When trigonal RbAu3Se2 in P-3m1, No. 164 (+3.6% (0001) biaxial strain) is calculated with revPBE, the hole mass (harmonic mean over directions) is 0.736 m_e, the energy relative to the unstrained cell is 4.956 meV/atom and the mean in-plane stress, positive in tension is 0.640 GPa.
When TaVSe5 in Pm is calculated with DFT-PBE, the volume is 26.9 Å³/atom.
When tetragonal Mg2CdZnO4 in P4/mmm, No. 123 (+2% (110) biaxial strain) is calculated with MACE-MPA-0 (machine-learned potential) (remark: without LO-TO splitting), the highest zone-center phonon frequency is 519 cm-1.
We ran DFT (LDA) on tetragonal WSiGe2 in P-4m2, No. 115 and found that its density of states within about 0.2 eV of the Fermi level is 0.965 states/eV per atom and its mean Fermi velocity is 3.168 10⁵ m/s.
When sulvanite Cu3VS4 in P-43m, No. 215 is calculated with DFT-PBEsol, the lowest optical phonon at the zone centre (negative if imaginary) is 93.53 cm⁻¹.
When CsCuVO4 in P31c is calculated with DFT-r2SCAN, the net magnetic moment is 0.14 μB/atom.
When tetragonal Sr3ZrHf2O9 in P4/mmm, No. 123 ((001)-plane biaxial strain: +3%, cell clamped out of plane) is calculated with DFT-PBEsol, the mean in-plane stress, positive in tension is 10.82 GPa.
In the lab, PbFBr (P4/nmm) shows a = 4.18, c = 7.59 Å (PbFCl type). When matlockite-type PbFBr is calculated with DFT-PBE, the density is 6.684 g/cm³, the mean distance to the nearest neighbour is 2.861 Å, the lattice constant a is 4.824 Å, the lattice constant c is 6.535 Å and the mean distance from the F site to its 4 nearest neighbours is 2.724 Å.
We ran PET-OMat-S (machine-learned potential) on trigonal MnNbAs2 in P-3m1, No. 164 (remark: without LO-TO splitting) and found that its highest zone-center phonon frequency is 251 cm-1.
We ran rSCAN on monoclinic MoPAs in Cm, No. 8 (+1.6% uniaxial strain parallel to [100]) and found that its density of states within about 0.2 eV of the Fermi level is 0.278 states/eV per atom.
We ran DFT-PBE on trigonal ordered Mo0.5W0.5N in P-3m1, No. 164 (-1.2% uniaxial strain parallel to [0001]) and found that its volume is 10.1 Å³/atom.
In experiments on Cu2O (Pn-3m), the band gap is 2.1 eV (298 K). We ran r2SCAN+D4 on Cu2O in Pn-3m and found that its calculated band gap is 0.69 eV.